crystal, case, method, remark, transition level above valence band of 4H-SiC (+1/0) [eV], transition level above valence band of 4H-SiC (0/-1) [eV]
C_Si–H complex near the interface between SiO2 and the polar faces of 4H-SiC, "5.8 Å deep in 4H-SiC, interface 1, Si-face (0001) 4H-SiC/SiO2", r²SCAN, one site in one model; the passivant doesn't stay bonded at the defect; the same calculation in HSE06 missed its lab check, 1.12, 2.39